Computed values

- BaIn2Mg2Sr2 (R-3m): DFT-r2SCAN interband ε2 at 0.5 eV 17, interband ε2 at 0.75 eV 19, interband ε2 at 1 eV 23, interband ε2 at 1.25 eV 26, interband ε2 at 1.5 eV 26, interband ε2 at 2 eV 17
- CuO6PdPt2 (Cmmm): r2SCAN+U calculated direct band gap 0.37 eV, calculated SOC-corrected band gap 0.09 eV
- CaCl6LaRb (P-31c): r2SCAN+rVV10 EFG Vzz (Rb) 0.78 ×10²¹ V/m², asymmetry parameter of the electric field gradient at Rb 0.00, size of the Rb NMR quadrupolar coupling CQ 2.53 MHz, highest zero-field quadrupole resonance frequency of the Rb nuclei 1.26 MHz, EFG Vzz (Ca) 0.151 ×10²¹ V/m², asymmetry parameter of the electric field gradient at Ca 0.00
- Ba5F2N4Ti (Amm2): DFT-r2SCAN electron effective mass along [010] 0.52 m_0, electron m* (∥ a) 1.2 m_0, electron effective mass along the c axis 1.6 m_0
- Ca2CoGa3 (P6_3/mmc): DFT-r2SCAN enthalpy of formation -0.39 eV atom⁻¹
- Sr8V6O19 (C2): r2SCAN+U mean Bader atomic volume of strontium 16.0 Å³, mean Bader atomic volume of vanadium 7.4 Å³, mean Bader atomic volume of oxygen 13.2 Å³
- La5Bi4Te (Immm): r2SCAN+rVV10 B0 55 GPa
- FFeO4P (C2/c): r2SCAN+U mean Bader atomic volume of iron 7.0 Å³, mean Bader atomic volume of phosphorus 2.8 Å³, mean Bader atomic volume of oxygen 15.3 Å³, mean Bader atomic volume of fluorine 14.1 Å³